First-principles data

Task: estimate the r²SCAN+rVV10//rev-vdW-DF2 result for the loss of one H atom from adsorbed CH3CCH to the Al/Ru-terminated RuAl(110) surface, leaving CH2CCH* and H* (remark: the same calculation in rev-vdW-DF2 missed its lab check; the slab's lower magnetic state isn't used).
Answer: activation barrier from the adsorbed reactant 0.85 eV and energy of the transition state relative to the gas-phase reactant -2.50 eV

Task: estimate the RPBE//rev-vdW-DF2 result for the reaction CH2CN* → CHCN* + H* on Ni/Si-terminated NiSi(010) (axes b < a < c).
Answer: activation barrier from the adsorbed reactant 1.14 eV

Q: What does rev-vdW-DF2 give for adsorbed CH3CCHC(CH3)O → adsorbed CH3C(O)CHCCH2 + adsorbed H on η2-CuAl(001) with Al/Cu termination, lattice axes labelled so that b < c < a (remark: this method missed its lab check)?
A: The activation barrier from the adsorbed reactant is 0.64 eV.

Q: What does r²SCAN+rVV10//rev-vdW-DF2 give for H abstraction from adsorbed AlH2(N(CH3)2), giving AlH(N(CH3)2)* + H*, on Al-terminated Ni2Al3(10-11) (remark: the same calculation in rev-vdW-DF2 missed its lab check)?
A: The activation barrier from the adsorbed reactant is 0.55 eV and the energy of the transition state relative to the gas-phase reactant is -2.31 eV.

Task: estimate the r²SCAN+rVV10//rev-vdW-DF2 result for the reaction SiH3N(CH3)2* → SiH2N(CH3)2* + H* on Ru/Si-terminated CsCl-type RuSi(110) precovered with 12.3 F per nm² (0.97 nm² cell) (remark: the same calculation in rev-vdW-DF2 missed its lab check on clean surfaces' barriers; the surface itself rearranges; the layer rearranges into a lower form than its reference; an adsorbed state may be short-lived; it may split as it lands; the layer has a lower arrangement that the search missed; counts from the reactant's rearranged layer; may include a further rebuilding of the surface).
Answer: activation barrier from the adsorbed reactant 0.54 eV

Task: estimate the r²SCAN+rVV10//rev-vdW-DF2 result for the loss of one I atom from adsorbed SiClI2 to the Si/Ti-terminated Ti5Si3(0001) surface, leaving SiClI* and I* (remark: the same calculation in rev-vdW-DF2 missed its lab check; run without spin, with rev-vdW-DF2's change with spin added; the program warned about an electronic state).
Answer: activation barrier from the adsorbed reactant 0.71 eV

Task: estimate the rev-vdW-DF2 result for the reaction Ti(N(CH3)2)2Cl2* → Ti(N(CH3)2)Cl2* + N(CH3)2* on Al-terminated γ-TiAl(110) precovered with 3.7 CH3CH(CH2)CH3 per nm² (1.37 nm² cell) (remark: this method missed its lab check on clean surfaces' barriers; the surface itself rearranges; the layer rearranges into a higher form than its reference, and a lower one may exist; may include a further rebuilding of the surface).
Answer: activation barrier from the adsorbed reactant 2.12 eV and energy of the transition state relative to the gas-phase reactant 1.58 eV

Q: What does RPBE//rev-vdW-DF2 give for the elementary step Si3H8* → SiH3SiH2SiH2* + H* on the EtCp-precovered (3.4 per nm²) Si-terminated CoSi2(111) surface (slab area 1.49 × 10⁻¹⁴ cm² per cell) (remark: the layer has a lower arrangement that the search missed; the barrier may be too high, as the path starts above the reactants' lowest state; the reactant is unbound in this method, so this means little)?
A: The activation barrier from the adsorbed reactant is 2.44 eV.

Task: estimate the rev-vdW-DF2 result for CH3CH2OH* → CH2CH2OH* + H* on Rh(111) precovered with 9.9 F/nm² (slab area 1.01 × 10⁻¹⁴ cm² per cell) (remark: this method missed its lab check on clean surfaces' barriers).
Answer: activation barrier from the adsorbed reactant 0.85 eV, reverse activation barrier from the separately adsorbed products 0.32 eV and energy of the transition state less that on the clean surface, both relative to the gas -0.71 eV

Q: What does optB88-vdW//rev-vdW-DF2 give for the reaction AlH(CH3)Cl* → AlHCl* + CH3* on Al-terminated NiAl(100) (remark: the same calculation in rev-vdW-DF2 missed its lab check)?
A: The activation barrier from the adsorbed reactant is 0.51 eV and the energy of the transition state relative to the gas-phase reactant is -2.05 eV.

Task: estimate the optB88-vdW//rev-vdW-DF2 result for the reaction Ru(CH2CHCHCH2)(PhEt)* → Ru(CH2CHCHCH2)* + PhEt* on Ru(0001) precovered with 7.5 CO per nm² (1.59 nm² cell, PhEt: ethylbenzene) (remark: the same calculation in rev-vdW-DF2 missed its lab check on clean surfaces' barriers; an adsorbate's ring lies on the surface, and has nearly left its metal; an adsorbed state may be short-lived).
Answer: activation barrier from the adsorbed reactant 0.52 eV

Task: estimate the optB88-vdW//rev-vdW-DF2 result for WOCl4* dissociation to WOCl3* + Cl* on the (112) face of Si-terminated tetragonal WSi2 carrying 4.8 CH3 per nm² (slab area 1.24 × 10⁻¹⁴ cm² per cell) (remark: the same calculation in rev-vdW-DF2 missed its lab check on clean surfaces' barriers; includes a transfer of charge that depends on the cell, and is probably overstated; the surface itself rearranges; the layer rearranges into a higher form than its reference, and a lower one may exist; DFT didn't follow the whole path).
Answer: activation barrier from the adsorbed reactant 1.50 eV